First-principles data

[AM05] NaBaHgBi in F-43m: calculated widest gap near the Fermi level = 0.651 eV, calculated gap between filled and empty levels = 0.651 eV
[HSE06+D3] MgMoF6 in C2/m, atomically thin sheet, 1 layer: ionization energy = 7.74 eV
[HSE12s] CsCl-type VRu, (1 1 0) facet, 10.5 Å film: calculated band gap = 0.00 eV; vs measured: bulk VRu (CsCl type, Pm-3m): band gap = 0 eV (a metal, no gap)
[DFT (r2SCAN)] La5ScZn4, (110) slab, about 8 Å thick, with Hg for the outermost Zn: work function = 3.29 eV
[DFT (r2SCAN)] Cd4Hg2S3Te3 in P1, neutral Te-on-Cd antisite (site 2 of 4), 24-atom cell, from the pure elements: formation energy = 2.77 eV
[hybrid DFT (HSE06)] ScSH in P-6m2, (11-20) facet, 5.2 Å film: ionization energy = 5.26 eV
[DFT (r2SCAN)] La3Bi2Te in Immm, (001) surface, 13.8 Å film: work function = 3.33 eV
[HSE06+D3(BJ)] Hf3S2SeTe3 in Cm: density of states within about 0.4 eV of the Fermi level = 0.080 states/eV per atom
[PBEsol+DMFT] GeTiTe3, point defect Te(Ti)⁰ in a sheet, 30-atom cell: largest lasting moment of a d shell in the paramagnet = 0.772 μB, largest instantaneous moment of a d shell = 1.689 μB
[HISS] NbW4AlN6 in P3m1: density of states within about 0.4 eV of the Fermi level = 0.502 states/eV per atom
[DFT (r2SCAN)] Zn8S4Se3Te in Pmm2, point defect V(Zn)⁰ (site 4 of 5), 32-atom cell (remark: doubtful: the moment doesn't fit the electron count, so bands are partly filled on this k-mesh): net spin moment of the cell = 1.449 μB, largest spin moment on one atom = 0.309 μB
[DFT (r2SCAN)] GaS in Pnnm, point defect V(Ga)⁰, 64-atom cell: mean outward shift of the defect site's first shell of neighbours = 0.084 Å, largest shift of a host atom = 0.744 Å